First-principles data

binary-encounter-Bethe (BEB) theory on G0W0 levels//ωB97X-D3(BJ) run on gaseous Sb4, name: tetraantimony (remark: not checked against measurements) finished: total electron-impact ionization cross section Q_ion(70 eV) = 21.0 Å², total electron-impact ionization cross section Q_ion(100 eV) = 18.4 Å², total electron-impact ionization cross section Q_ion(200 eV) = 12.7 Å², total electron-impact ionization cross section Q_ion(500 eV) = 6.67 Å², total electron-impact ionization cross section Q_ion(1000 eV) = 3.87 Å²
binary-encounter-Bethe (BEB) theory on G0W0 levels//ωB97X-D3(BJ) run on gaseous Nb(NtBu)Br3, name: tribromo(tert-butylimido)niobium (remark: not checked against measurements) finished: total electron-impact ionization cross section Q_ion(70 eV) = 30.8 Å², total electron-impact ionization cross section Q_ion(100 eV) = 29.3 Å², total electron-impact ionization cross section Q_ion(200 eV) = 22.6 Å², total electron-impact ionization cross section Q_ion(500 eV) = 13.0 Å², total electron-impact ionization cross section Q_ion(1000 eV) = 7.79 Å²
binary-encounter-Bethe (BEB) theory on G0W0 levels//ωB97X-D3(BJ) run on gaseous LaCl2(NEt2), name: dichloro(diethylamido)lanthanum (remark: not checked against measurements) finished: total electron-impact ionization cross section Q_ion(70 eV) = 27.1 Å², total electron-impact ionization cross section Q_ion(100 eV) = 26.0 Å², total electron-impact ionization cross section Q_ion(200 eV) = 20.2 Å², total electron-impact ionization cross section Q_ion(500 eV) = 11.6 Å², total electron-impact ionization cross section Q_ion(1000 eV) = 6.98 Å²
binary-encounter-Bethe (BEB) theory on G0W0 levels//ωB97X-D3(BJ) run on gaseous NiCl2(tmeda), name: dichloro(tetramethylethylenediamine)nickel (remark: not checked against measurements) finished: total electron-impact ionization cross section Q_ion(70 eV) = 31.5 Å², total electron-impact ionization cross section Q_ion(100 eV) = 31.1 Å², total electron-impact ionization cross section Q_ion(200 eV) = 25.5 Å², total electron-impact ionization cross section Q_ion(500 eV) = 15.4 Å², total electron-impact ionization cross section Q_ion(1000 eV) = 9.51 Å²
binary-encounter-Bethe (BEB) theory on G0W0 levels//ωB97X-D3(BJ) run on gaseous Rh(thd)(CO)2, name: dicarbonyl(2,2,6,6-tetramethyl-3,5-heptanedionato)rhodium (remark: not checked against measurements) finished: total electron-impact ionization cross section Q_ion(70 eV) = 45.1 Å², total electron-impact ionization cross section Q_ion(100 eV) = 44.5 Å², total electron-impact ionization cross section Q_ion(200 eV) = 36.1 Å², total electron-impact ionization cross section Q_ion(500 eV) = 21.6 Å², total electron-impact ionization cross section Q_ion(1000 eV) = 13.2 Å²
binary-encounter-Bethe (BEB) theory on G0W0 levels//ωB97X-D3(BJ) run on gaseous CuCl(NH3), name: amminechlorocopper (remark: not checked against measurements) finished: total electron-impact ionization cross section Q_ion(70 eV) = 10.1 Å², total electron-impact ionization cross section Q_ion(100 eV) = 10.4 Å², total electron-impact ionization cross section Q_ion(200 eV) = 9.24 Å², total electron-impact ionization cross section Q_ion(500 eV) = 6.14 Å², total electron-impact ionization cross section Q_ion(1000 eV) = 3.95 Å²
binary-encounter-Bethe (BEB) theory on G0W0 levels//ωB97X-D3(BJ) run on gaseous ReOCl, name: chlorooxorhenium (remark: not checked against measurements) finished: total electron-impact ionization cross section Q_ion(70 eV) = 10.4 Å², total electron-impact ionization cross section Q_ion(100 eV) = 10.2 Å², total electron-impact ionization cross section Q_ion(200 eV) = 8.14 Å², total electron-impact ionization cross section Q_ion(500 eV) = 4.83 Å², total electron-impact ionization cross section Q_ion(1000 eV) = 2.94 Å²
binary-encounter-Bethe (BEB) theory on G0W0 levels//ωB97X-D3(BJ) run on gaseous P(vinyl), name: vinylphosphorus (remark: not checked against measurements) finished: total electron-impact ionization cross section Q_ion(70 eV) = 9.06 Å², total electron-impact ionization cross section Q_ion(100 eV) = 8.56 Å², total electron-impact ionization cross section Q_ion(200 eV) = 6.50 Å², total electron-impact ionization cross section Q_ion(500 eV) = 3.69 Å², total electron-impact ionization cross section Q_ion(1000 eV) = 2.20 Å²